[HSE06 on r2SCAN geometries] amorphous InGaZnO4 with a low mass density of 4.75 g cm⁻³, In atom (bonded to 5 O; 3.12 Å from the defect) at interstitial H (charge +1; as a hydroxyl; nearest metals Zn at 2.3 Å, Zn at 2.4 Å, In at 2.6 Å, Zn at 2.7 Å and Ga at 2.9 Å) (remark: such values missed their lab check, which had only other elements; a learned potential made the glass): ¹¹⁵In quadrupolar coupling constant C_Q = 356 MHz